Calculated properties

formula, symmetry, system, functional, remark, result
dissociation of adsorbed cyclo[C(O)CHCH2CHCHCHCHCH] into cyclo[CCHCH2CHCHCHCHCH]* and O* on Rh(100), -, -, harmonic transition-state theory on RPBE//rev-vdW-DF2, -, "log10 of the forward rate constant in s⁻¹ (200 °C) -0.5; log10 of the forward rate constant in s⁻¹ (300 °C) 1.9; log10 of the forward rate constant in s⁻¹ (400 °C) 3.7; log10 of the backward rate constant in s⁻¹ (300 °C, per site at unit coverages) 5.1"
a-In–Ga–Zn–O with cation ratio In:Ga:Zn = 2:3:1, -, "O atom (bonded to 3 In and 1 Ga at 1.91 to 2.39 Å), quenched sample no. 5, free of defects", r²SCAN, "such values missed their lab check; a learned potential made the glass; the sign means little, as η is near 1", quadrupole coupling C_Q of ¹⁷O 3.97 MHz; field-gradient asymmetry η 0.99
α-cristobalite SiO2(101) with a single-silanol density of 4.9 nm⁻², -, "band of the antisymmetric deformation of CH3 bonded to Al (4 modes per cell) at the reacting site after the step Hf-O-H* + AlMe3 → Hf-O-AlMe2* + CH4 (earlier: HfCl4 binds at O-H and loses Cl as HCl, then H2O replaces the grafted group's Cl with OH, releasing HCl (three times)), 1.6 nm² supercell", rev-vdW-DF2, such values missed their lab check in r2SCAN+rVV10; the product may have lower forms, harmonic wavenumber (intensity-weighted mean) 1404 cm-1
surface reaction NH3* → NH2* + H* over Mo(110) in the presence of 1.7 adsorbed acac groups per nm², -, "1.75 nm² cell, acac: acetylacetonate", harmonic transition-state theory on r2SCAN+rVV10//rev-vdW-DF2, the same calculation in rev-vdW-DF2 missed its lab check on clean surfaces' barriers; the search may have missed a lower arrangement of the layer; any barrier to entering the layer is left out, "log10 of the reaction probability per collision from the gas (300 °C, if the layer doesn't block it) -0.1"
Ga-Y co-doped wurtzite AlN with 12.5% Ga and 12.5% Y on the cation sites, -, "cell relaxed to zero stress, single Al36Ga6Y6N48 SQS, all units switched together via the layered hexagonal phase", DFT-LDA, the same calculation in r2SCAN+rVV10 missed its lab check; real films switch at far lower fields, intrinsic coercive field from the path's steepest slope (forward) 25.4 MV/cm; intrinsic coercive field from the path's steepest slope (backward) 25.8 MV/cm
"N vacancy near the SiO2/Al0.25Ga0.75N interface, polar faces of Al0.25Ga0.75N", -, "0.7 Å into the Al0.25Ga0.75N from interface 2, the N face, (000-1), of Al0.25Ga0.75N against SiO2, total charge +1, reaction: among the atoms of the N vacancy + H2, a step that breaks Al-H, Ga-H, Ga-H and Si-H and forms Al-H, Ga-H, Ga-H and Si-H", r2SCAN + harmonic transition-state theory, one path at one site in one model; a more direct path may be much lower; only H's modes are counted; no tunnelling; not checked against measurements, "kinetic isotope effect on the forward rate, hydrogen over deuterium (at 125 °C) 1.0; kinetic isotope effect on the forward rate, hydrogen over deuterium (at 400 °C) 1.0; kinetic isotope effect on the reverse rate, hydrogen over deuterium (at 125 °C) 1.0; kinetic isotope effect on the reverse rate, hydrogen over deuterium (at 400 °C) 1.0"
hydroxylated wurtzite ZnO(0001) surface with 5.6 OH per nm² in bridge sites, -, "surface Zn atom (bonded to 3 O, and to F of the adsorbate; 1.2 Å below the adsorbate-free surface's top heavy atom) beside reacted NF3 (split into NO (with O from the slab, on O) and 3 × F (on Zn)), coverage 0.92 × 10¹⁴ cm⁻²", PBEsol ΔSCF on r2SCAN+rVV10 geometries, "its lab check passed, but had no case like this; the slab has an unscreened polarization field; the slab's own field lowers the top's lines by roughly 0.2 eV against the substrate's; its calibration, in a metal, may not carry over; other products may be lower", "core-level Zn 2p3/2 binding energy (from the vacuum level of the adsorbate-free surface, calibrated to one measured line) 1024.20 eV"
rutile GeO2, P42/mnm, "Cr on Ge's site, charge +1, spin 1/2, about D2h symmetry, nucleus: O with 3 Ge at 1.87 to 1.92 Å, 3.34 Å from the atom with the most spin, mean of 4 alike", HSE, -, principal ¹⁷O hyperfine value (smallest in size) -0.28 MHz; principal ¹⁷O hyperfine value (middle in size) -0.65 MHz; principal ¹⁷O hyperfine value (largest in size) -1.07 MHz; core-polarization part of the isotropic ¹⁷O hyperfine coupling -0.32 MHz
alpha-tellurium(IV) oxide, P41212, Er-on-Te substitution, r2SCAN with HSE06 band edges, the host's gap may be too narrow; the carriers probably lie mostly on the host's atoms; this method missed its lab check; 4f levels left out, transition level above valence band (+2/+1) 0.85 eV; transition level below conduction band (+2/+1) 3.31 eV; transition level above valence band (+1/-1) 0.98 eV; transition level below conduction band (+1/-1) 3.19 eV
reaction Cu(iPr-amd)* → Cu(CH3CH(CH3)NC(CH3)NC(CH3)CH3)* + H* on Al/Cu-terminated θ-CuAl2(101), -, "iPr-amd: N,N'-diisopropylacetamidinate", optB88-vdW//rev-vdW-DF2, this method puts whole depositions too far uphill, reaction energy (each species adsorbed separately) 0.46 eV
gaseous Rh(CO)(PMe3), -, name: carbonyl(trimethylphosphine)rhodium, G0W0@ωB97X-D3(BJ)//ωB97X-D3(BJ), not checked against measurements, "binding energy of occupied level 13 (counted from the highest, with levels of like energy grouped) 15.1 eV; binding energy of occupied level 14 (counted from the highest, with levels of like energy grouped) 15.3 eV; binding energy of occupied level 15 (counted from the highest, with levels of like energy grouped) 15.7 eV; binding energy of occupied level 16 (counted from the highest, with levels of like energy grouped) 18.1 eV; binding energy of occupied level 17 (counted from the highest, with levels of like energy grouped) 18.3 eV; binding energy of occupied level 18 (counted from the highest, with levels of like energy grouped) 22.9 eV"
tetragonal TiSrO3, I4/mcm, "Mo substitutional on Ti (Mo_Ti), total magnetic moment 0 μB for q = +2 and 1 μB for q = +1", HISS, "the carrier changes its orbital on the way; depends on the cell's size; may include a distortion of the host itself; from an extrapolated curve; such barriers missed their lab check, and real ones can be far lower", classical capture barrier from the configuration-coordinate curves (electron capture at charge +2) 0.01 eV